1. Al1 B1 Ga1 In1 Sb4(010) (No. 8), thickness t = 8.5 Å: PBE surface energy 0.26 J/m²
2. SbPO4 (P21/m), (010) surface, 18.2 Å film: PBE+D3 (remark: doubtful: it includes the strain energy of another functional's geometry) surface energy 0.40 J/m²
3. As1 Cd2 Cl1(11$\bar{2}$0) (No. 160), thickness t = 6.6 Å: PET-MAD-S 1.6 (machine-learned potential) surface energy 0.26 J/m²
4. Pd1 Pt1 Si2(110) (No. 26), thickness t = 9.2 Å: PBEsol (remark: doubtful: it includes the strain energy of another functional's geometry) surface energy 1.31 J/m²
5. Al1 Ga2 P1 Sb2(11$\bar{2}$0) (No. 156), thickness t = 4.2 Å: PBE (remark: doubtful: it includes the strain energy of another functional's geometry) surface energy 0.39 J/m²
6. Fe1 Mo1(010) (No. 67), thickness t = 4.2 Å: PBEsol surface energy 2.78 J/m²
7. In2Al3As4Sb (R3m), (11-20) surface, 6.3 Å film: PBEsol surface energy 0.65 J/m²
8. H1 Li4 N1(110) (No. 88), thickness t = 3.4 Å: PBEsol surface energy 0.79 J/m²
9. rocksalt GeTe(100) (No. 225), thickness t = 18.0 Å: PBEsol (remark: doubtful: it includes the strain energy of another functional's geometry) surface energy 0.22 J/m²
10. Co1 Ni1 W2(110) (No. 47), thickness t = 4.3 Å: AM05 (remark: doubtful: it includes the strain energy of another functional's geometry) surface energy 3.06 J/m²
11. O3 Sn1 Zn1(001) (No. 12), thickness t = 17.6 Å: PBE+U (remark: doubtful: it includes the strain energy of another functional's geometry) surface energy 0.66 J/m²
12. C11b Cr$_2$Al(100) (No. 139), thickness t = 4.4 Å: PBEsol (remark: doubtful) surface energy 3.31 J/m²
13. Hf1 Si4 V1(010) (No. 38), thickness t = 3.6 Å: PBE surface energy 1.90 J/m²
14. rutile-type ZrO$_2$(100), thickness t = 9.7 Å: PBEsol surface energy 1.21 J/m²; vs experiment: ZrO2 (phase not stated): mean surface energy = 0.6 J/m²
15. α-cristobalite GeO2 (P41212), (001) surface, 5.4 Å film: PBEsol surface energy 1.57 J/m²
16. beta-Sn$_3$N$_4$(0001), thickness t = 6.9 Å: PBE+D3(BJ) (remark: doubtful: it includes the strain energy of another functional's geometry) surface energy 1.49 J/m²
17. Bi1 In2 Sb1(11$\bar{2}$0) (No. 160), thickness t = 4.8 Å: PBE surface energy 0.24 J/m²
18. Ge1 Mo1 Si1(001) (No. 63), thickness t = 11.6 Å: PBE surface energy 1.87 J/m²
19. W(110) (No. 229), thickness t = 8.9 Å: EAM (force field) surface energy 2.31 J/m²; vs experiment: W (Im-3m): mean surface energy = 2.8 J/m² (solid-vapor surface)
20. B1 C2 N1(110) (No. 17), thickness t = 10.2 Å: MACE-MPA-0 (machine-learned potential) surface energy 2.12 J/m²
21. Fe2 Ni3(001) (No. 71), thickness t = 6.3 Å: EAM (force field) surface energy 1.96 J/m²
22. NaZnSb (P4/nmm), (100) surface, 6.6 Å film: RPBE (remark: doubtful: it includes the strain energy of another functional's geometry) surface energy 0.38 J/m²
23. Ge1 Pd2 Si1(100) (No. 31), thickness t = 7.0 Å: PET-OMAD-S (machine-learned potential) surface energy 1.38 J/m²
24. B1 Ga1 N2(11$\bar{2}$0) (No. 160), thickness t = 5.8 Å: PET-OMat-S (machine-learned potential) surface energy 0.12 J/m²